Ba2O5Zr2 (P4/mmm, No. 123) / r2SCAN meta-GGA (remark: with most of the surface rearranged) / elongation of the equilibrium shape 1 / flatness of the equilibrium shape 1.27 / share of the equilibrium shape on its main form of face 33 % / mean surface energy of the equilibrium shape 1.08 J/m² / formation energy of a 5 nm particle -3.094 eV per atom / sphericity of the equilibrium shape 0.93
As2RbSn2 (P-3m1, No. 164) / r2SCAN+rVV10 (remark: with most of the surface rearranged) / elongation of the equilibrium shape 1.2 / flatness of the equilibrium shape 1 / share of the equilibrium shape on its main form of face 48 % / mean surface energy of the equilibrium shape 0.39 J/m² / formation energy of a 5 nm particle -0.230 eV per atom / sphericity of the equilibrium shape 0.90
CsGe12Sb8Te4Zr12 (I4/mmm, No. 139) / r2SCAN+rVV10 / elongation of the equilibrium shape 1 / flatness of the equilibrium shape 4.57 / share of the equilibrium shape on its main form of face 69 % / mean surface energy of the equilibrium shape 0.60 J/m² / formation energy of a 5 nm particle -0.627 eV per atom / sphericity of the equilibrium shape 0.65
Na3O12Ru4 (R-3, No. 148) / r2SCAN meta-GGA (remark: with most of the surface rearranged) / elongation of the equilibrium shape 1 / flatness of the equilibrium shape 1.04 / share of the equilibrium shape on its main form of face 28 % / mean surface energy of the equilibrium shape 0.61 J/m² / formation energy of a 5 nm particle -1.202 eV per atom / sphericity of the equilibrium shape 0.95
AlO4Re (P2/c, No. 13) / r2SCAN meta-GGA / elongation of the equilibrium shape 1.1 / flatness of the equilibrium shape 1.29 / share of the equilibrium shape on its main form of face 21 % / mean surface energy of the equilibrium shape 1.32 J/m² / formation energy of a 5 nm particle -2.202 eV per atom / sphericity of the equilibrium shape 0.93
B10Hf4PbTi2Tl (P3m1, No. 156) / r2SCAN meta-GGA / elongation of the equilibrium shape 1 / share of the equilibrium shape on its main form of face 76 % / mean surface energy of the equilibrium shape 0.90 J/m²
Hf2Zr4Pb2SnC4 (R3m) / r2SCAN meta-GGA / elongation of the equilibrium shape 1 / flatness of the equilibrium shape 5.59 / share of the equilibrium shape on its main form of face 75 % / mean surface energy of the equilibrium shape 0.57 J/m² / formation energy of a 5 nm particle -0.686 eV per atom / sphericity of the equilibrium shape 0.57
MnO14Rb3Rh2Sn4 (P-1, No. 2) / r2SCAN meta-GGA (remark: with most of the surface rearranged) / elongation of the equilibrium shape 1.1 / flatness of the equilibrium shape 2.44 / mean surface energy of the equilibrium shape 0.64 J/m² / formation energy of a 5 nm particle -1.599 eV per atom
CdIn2GeN4 (I-42m) / r2SCAN meta-GGA / elongation of the equilibrium shape 1 / flatness of the equilibrium shape 1.13 / share of the equilibrium shape on its main form of face 35 % / mean surface energy of the equilibrium shape 1.61 J/m² / formation energy of a 5 nm particle 0.096 eV per atom / sphericity of the equilibrium shape 0.93
Fe5Pd7 (C2/m, No. 12) / r2SCAN meta-GGA / elongation of the equilibrium shape 1.04 / flatness of the equilibrium shape 1.04 / share of the equilibrium shape on its main form of face 32 % / mean surface energy of the equilibrium shape 1.68 J/m² / formation energy of a 5 nm particle 0.081 eV per atom / sphericity of the equilibrium shape 0.93
Bi2SbTe3 (P-3m1, No. 164) / r2SCAN+D4 / elongation of the equilibrium shape 1 / flatness of the equilibrium shape 3.33 / share of the equilibrium shape on its main form of face 61 % / mean surface energy of the equilibrium shape 0.25 J/m² / formation energy of a 5 nm particle -0.126 eV per atom / sphericity of the equilibrium shape 0.72
diaspore (AlHO2) (Pnma, No. 62) / r2SCAN meta-GGA / elongation of the equilibrium shape 1.15 / flatness of the equilibrium shape 1.43 / share of the equilibrium shape on its main form of face 41 % / mean surface energy of the equilibrium shape 1.04 J/m² / formation energy of a 5 nm particle -2.431 eV per atom / sphericity of the equilibrium shape 0.87; vs experimental value: AlHO2 (boehmite, Cmcm): mean surface energy 0.5 J/m² (surface enthalpy)